Simulation summary

Hf2ZnGa (Amm2)
functional: PET-OMat-S (machine-learned potential)
bulk modulus: 114 GPa

Ba2CaSbBr2Cl (P4/mmm)
functional: PET-OMAD-S (machine-learned potential)
bulk modulus: 27 GPa

LiNaGeF6 (P312)
functional: PET-MAD-S 1.6 (machine-learned potential)
bulk modulus: 39 GPa

YCdAsSe (R3m)
functional: DFT-PBEsol
bulk modulus: 48 GPa